Calculated properties

1. Ga4NP2As (space group Pmm2), neutral point defect V_Ga (next to 4 P), 32-atom cell, from the pure elements: mBEEF (remark: doubtful: it includes the strain energy of another functional's geometry) formation enthalpy 4.44 eV
2. Pd5Au4Ag2(100) (space group P-1), 9.5 Å film: r2SCAN meta-GGA surface energy 1.57 J/m2
3. ordered Ta0.8Nb0.2C (space group I4/m): HSE06 hybrid DFT calculated energy gap 0.00 eV
4. Pd2B (space group Pnnm), point defect C_B, 1 in 8: vdW-DF2 density of states within about 0.4 eV of the Fermi energy 0.304 states/eV per atom